Computed values

rhombohedral bismuth (11-20), 6.9 Å thick film / WC / valence band maximum below the vacuum level: 4.5 eV
CaZnF4 (010) (No. 65), 14.1 Å thick film / PBE0@PBE / electron affinity χ: 2.6 eV
tetragonal Cs2AgF4 (001), 7.4 Å thick film / DFT (r2SCAN) / work function Φ: 4.3 eV
ordered ScNbAl0.5Ga1.5Sb2 (No. 8) / MACE-MPA-0 (machine-learned potential) / compression modulus: 87 GPa
CuPt-ordered GaAlAs2 (R3m), (11-20) surface, 6.1 Å film / PET-OMat-S (machine-learned potential) / specific surface energy: 0.7 J m-2
silver copper sulfide (No. 63), Zn_Cu defect, site fraction 1/8 / DFT (PBE) / unit-cell parameter a: 3.936 angstrom / b-axis lattice constant: 6.907 angstrom / lattice constant c: 8.728 angstrom / mean dopant-site bond length (CN = 3): 2.320 angstrom / change in average atomic volume: 3.141 %
ordered Hf0.125Ti0.875Si (No. 6), H_i^0 defect, 32-atom host supercell / DFT (r2SCAN) / maximum displacement of a host atom from its unrelaxed position: 0.060 angstrom
CdInAlO4 (11-20) (No. 160), 8.3 Å thick film / PBE+D3 (remark: doubtful: it includes the strain energy of another functional's geometry) / specific surface energy: 1.1 J m-2
In3P2As (I-4m2), (100) surface, 6.4 Å film / DFT (PBE) / calculated band gap Eg: 0.6 eV
ordered Mg0.5Zn0.5S0.5Se0.5 (11-20) (No. 160), 6.0 Å thick film / WC / electron affinity χ: 3.5 eV
CsK3IBr3 (Pm-3m) / DFT (r2SCAN) / unit-cell parameter a: 6.964 angstrom
KFeSe2 (C2/c), neutral Se vacancy, 32-atom cell / DFT (PBEsol) / total spin moment per cell: 0.000 μ_B / maximum spin magnetic moment on a single atom: 2.747 μ_B
CaGa2P2 (11-20) (No. 194), 7.7 Å thick film / PBE+D3 / valence band maximum below the vacuum level: 3.7 eV
CdI2-type germanium diiodide, 2D sheet, 4-layer stack / rSCAN / valence band maximum below the vacuum level: 6.0 eV
ordered Hf0.5Zr0.5C (No. 123), O_C defect (next to 2 Hf and 4 Zr), with 6.25% oxygen / revTPSS / electronic DOS in a window of about ±0.4 eV centered on the Fermi energy: 0.175 states/eV per atom
In2GaNSb2 (I-4m2), (100) surface, 8.2 Å film / PBE+D3 / work function Φ: 4.0 eV